Simulation summary

| Formula | Symmetry | Case | lab value | Theory | Remark | Result |
|---|---|---|---|---|---|---|
| rhombohedral Cs2O | R-3m | - | a = 4.269 Å (anti-CdCl2 type), density = 4.65 g/cm³ | GGA-PBE | - | a 4.264 Å; lattice constant c 22.43 Å; calculated density 3.976 g/cc; average nearest-neighbor distance 2.893 Å |
| orthorhombic PtCuAsS2 | Cmc21 | +1.2% uniaxial strain along [010] | - | r2SCAN meta-GGA | doubtful | electronic density of states near the Fermi level (within about 0.2 eV) 0.071 states/eV per atom |
| tetragonal BaSrTi2O6 | P4/mmm | - | - | GGA-PBE | doubtful | reciprocal of the direction-averaged inverse hole effective mass 1.150 mₑ |
| cubic BaCaTi2O6 | Fm-3m | - | - | HSEsol | - | computed band gap 3.28 eV |
| rhombohedral PbSiAs2 | R3m | at 1.5 GPa | - | r²SCAN+D3(BJ) | - | atomic volume 27.2 Å³/atom |
| rhombohedral HfSi5N8 | R-3m | - | - | GGA-PBEsol | - | bulk modulus B 266 GPa |
| hcp Hf | P63/mmc | -1.5% biaxial strain in the (10-10) plane | - | GGA-PBE | without LO-TO splitting | highest phonon wavenumber at q = 0 (without LO–TO splitting) 111 cm⁻¹ |
| orthorhombic SrCaAsI | Pmm2 | +1% biaxial strain in the (001) plane | - | PET-OMat-S+D3(BJ) (machine-learned potential) | - | E_strained − E_unstrained 0.422 meV per atom; mean in-plane stress (negative in compression) 0.152 GPa |
| rhombohedral K2ClBr | R-3m | -1.5% uniaxial strain along [11-20] | - | GGA-PBE | without LO-TO splitting | highest phonon wavenumber at q = 0 (without LO–TO splitting) 144 cm⁻¹ |
| cubic Cu2S | Pn-3m | +3% biaxial strain in the (001) plane, other dimensions held | - | r2SCAN meta-GGA | - | average nearest-neighbor distance 2.168 Å; shortest S nearest-neighbour distance 2.168 Å; maximum first-shell S–neighbour separation r_max 2.168 Å |
| Pb3SnTe4 | P4/mmm | - | - | r2SCAN meta-GGA | - | E_f -0.45 eV per atom |
| orthorhombic GePb3C3Sn | Pmm2 | -1.5% uniaxial strain along [100] | - | r2SCAN meta-GGA | - | atomic volume 20.6 Å³/atom |